DFT results

HISS run on MgHg6Te7 (R3m), uniaxial strain ε = +0.8% along [0001] finished: calculated E_g (direct) = 0.475 eV, total energy per atom referenced to zero strain = 0.408 meV per atom, uniaxial stress σ (positive in tension) = 0.478 GPa
GW (G0W0 from r2SCAN) run on CsScCdBr6 (P312) finished: calculated E_g (direct) = 5.750 eV